Calculated properties

Crystal; Symmetry; System; Method; Remark; Result
interstitial hydrogen near the SiO2-on-Si0.75Ge0.25(001) interface, Si0.75Ge0.25 strained to Si; -; 0.6 Å into the amorphous SiO2 from interface 1, bonded to 1 Si at charge +1, bonded to 1 Si at charge -1, Fermi level at the VBM of Si0.75Ge0.25, against H2 molecules; HISS; "one site in one model; includes a wider rearrangement of the stack; its rebonding leaves an atom further out short of a bond; not checked against measurements"; "formation energy, charge state 0 0.24 eV; formation energy, charge state -1 1.52 eV"
(100) facet of HfF4; -; ligand transfer F* + Ga(CH3)3 → CH3* + GaF(CH3)2, which hands CH3 to a top Hf atom (originally bonded to 6 F), cell area 1.52 nm²; transition-state theory on ωB97M-V//r2SCAN+rVV10; "r2SCAN+rVV10 missed its lab check on barriers; a lower path may exist; the products lie above the transition state"; "lg(k/s⁻¹) at 150 °C, reactant already adsorbed 11.2; lg(k/s⁻¹) at 250 °C, reactant already adsorbed 11.4; lg(k/s⁻¹) at 350 °C, reactant already adsorbed 11.5"
hydroxylated α-Al2O3(1-102) surface with 4.1 terminal and 4.1 bridging OH groups per nm²; -; "C atom (bonded to 3 H and C; 3.3 Å above the adsorbate-free surface's top heavy atom) of intact adsorbed acetylacetone (enol), surface coverage 0.82 nm⁻²"; r2SCAN+rVV10; at best metastable, as a reacted form is lower; "d(C–H) 1.09 angstrom; bonded C–C distance 1.49 angstrom"
AlAs; -; V_As, M_tot = 0 μ_B at q = +3, M_tot = 1 μ_B at q = +2; r²SCAN; "one charge is never the lowest (negative U); such values missed their lab check"; "reorganisation energy λ for q = +3, starting at the q = +2 equilibrium geometry 0.55 eV; electron–phonon coupling strength (Huang–Rhys factor) in charge state +3, from the geometry of charge state +2 28; accepting-mode phonon energy ħΩ for charge state +3, along the +3/+2 configuration coordinate 19 meV; reorganisation energy λ for q = +2, starting at the q = +3 equilibrium geometry 0.45 eV; electron–phonon coupling strength (Huang–Rhys factor) in charge state +2, from the geometry of charge state +3 23; accepting-mode phonon energy ħΩ for charge state +2, along the +3/+2 configuration coordinate 19 meV"
rhombohedral YOF; R-3m; Cr_Y; HSE; "less sure for a partly filled d or f shell; a charge may not be stable; the carriers may be the host's own; the host's gap may be too narrow; this method missed its lab check"; "transition level ε(2-/3-) measured from the VBM 6.58 eV; transition level ε(2-/3-) measured down from the CBM 0.06 eV"
rutile TiO2; P42/mnm; Fe on Ti's site; DD-RSH-CAM; "a further charge may be stable; this method missed its lab check"; "highest thermodynamically stable charge state 3 e; lowest stable charge state -2 e"
a-In–Ga–Zn–O with cation ratio In:Ga:Zn = 1:4:1; -; "In atom (bonded to 6 O; 2.76 Å from the defect) at interstitial H (charge -1; as a hydroxyl; nearest metals Ga at 2.5 Å, Ga at 2.6 Å, In at 2.8 Å, Ga at 2.8 Å and Ga at 3.6 Å)"; r²SCAN; "not checked against measurements; a learned potential made the glass; metals trap two of the electrons, and in HSE06 such forms are almost never as stable as charge +1; without the cell's charged background, about 0.2 eV higher per unit of positive charge; with the core hole its sign may differ"; "In 1s binding energy shift in the initial-state approximation, relative to the In mean in the pristine film -0.39 eV; initial-state chemical shift of the In 1s XPS binding energy from the same atom's defect-free value -0.13 eV"
dicobalt hexacarbonyl tert-butylacetylene adsorbed on Si(100)-(2×1), with one NH2 and one H on each dimer, and every NH2 on the same side of the row; -; not dissociated, surface concentration 0.42E14 cm-2; r2SCAN+rVV10; -; "net QTAIM charge of the adsorbate -0.05 e; vacuum-level change caused by the adsorbate 0.09 eV"
pristine (110) face of RuO2; -; ordered monolayer of the thiol C8H18S (R-SH → RS* + H*, R = octyl, H* on a surface anion), molecules packed at 5.1 per nm², 2 to a cell; optB88-vdW on rev-vdW-DF2 geometries; "not checked against measurements; r2SCAN+rVV10's magnetism here may be an artefact; a packing that reacted further is lower, so the layer may not last; without spin, though the layer may be magnetic"; SAM formation energy per molecule vs the unfunctionalized surface and gas-phase precursor (negative if exothermic) -2.67 eV
bilayer of α-In2Se3-type Ga2Te3 (fourfold side up) on α-In2Se3-type Ga2Te3 (fourfold side down) in AbBcA AcBbA stacking; -; sites labeled bottom to top, uppercase for anions and lowercase for cations; optB86b-vdW; "not checked against measurements; rough, as the gap is nearly or fully closed; a layer's own planes slip at some shifts, so it may keep its form only by symmetry; sensitive to the choice of valence shells"; "total energy relative to the AbBcA BaCcB stacking 130.56 meV per unit cell; interlayer distance between facing atomic planes 4.063 angstrom"
insertion channel of the gas-phase GeH2 + SiHCl3 reaction leading to GeH2ClSiHCl2; -; -; PBE0-D3(BJ)//ωB97X-D3(BJ); -; ΔH_rxn at 298 K -159.4 kJ mol⁻¹
Ni(CH3)Cl(a) → NiCl(a) + CH3(a) on the nickel (111) surface; -; -; RPBE//rev-vdW-DF2; this method puts whole depositions too far uphill; reaction energy at infinite separation of the adsorbed species 0.24 eV
rutile GeO2 (P42/mnm) with Zr on 4.17% of the Ge sites (1.5×10²¹ cm⁻³); -; periodic array of neutral dopants, at the undoped r2SCAN lattice, no spin-orbit coupling; HSE06 on r2SCAN geometries; not checked against measurements; electron–dopant scattering potential (rms matrix element × cell volume) for states 0.73 Å⁻¹ apart and 1.54 eV from the band edge 20 eV Å³
3-atom bismuth nucleus on the clean GaAs(110) surface; -; most stable configuration found, no reaction with the surface; GGA-PBEsol; "the same calculation in r2SCAN+rVV10 missed its lab check; a cluster changed between flat and heaped in this method"; "island binding energy per atom with respect to well-separated adatoms (> 0 if bound) 0.47 eV; energy cost of splitting off one atom as an isolated adatom 0.74 eV; per-atom atomization energy of the supported cluster, to free atoms and the bare surface 2.60 eV"
Ga-Zn-O in the amorphous phase (Ga:Zn at. ratio 1:5); -; "Zn atom (bonded to 4 O; 3.26 Å from the defect) at an O vacancy holding one H (charge -1; as H on metal; the missing O was bonded to 1 Ga and 3 Zn; nearest metals Ga at 1.7 Å, Zn at 1.8 Å, Zn at 2.3 Å, Zn at 2.6 Å and Zn at 3.1 Å)"; r²SCAN; "not checked against measurements; a learned potential made the glass; it may ionize in a larger cell; metals trap two of the electrons, and in HSE06 such forms are almost never as stable as charge +1; without the cell's charged background, about 0.2 eV higher per unit of positive charge; with the core hole its sign may differ"; "Zn 1s binding energy shift in the initial-state approximation, relative to the Zn mean in the pristine film -0.11 eV; initial-state chemical shift of the Zn 1s XPS binding energy from the same atom's defect-free value -0.08 eV"
ordered Hf0.5Zr0.5O2; Pc; Ti_Hf-Al_Hf complex, polar orthorhombic phase, alternating Hf/Zr (001) layers, charge state -1; r²SCAN; -; "Bader charge of one O atom 1.0 Å from the defect center -1.39 e; Bader charge of one O atom 1.6 Å from the defect center -1.21 e; Bader charge on a single O atom at 2.4 Å from the defect centre, the lower of 2 distinct values there -1.42 e; Bader charge of one O atom 2.4 Å from the defect center (higher value of the 2 types at that distance) -1.28 e; Bader charge on a single O atom at 2.8 Å from the defect centre, the lower of 2 distinct values there -1.44 e; Bader charge of one O atom 2.8 Å from the defect center (higher value of the 2 types at that distance) -1.37 e"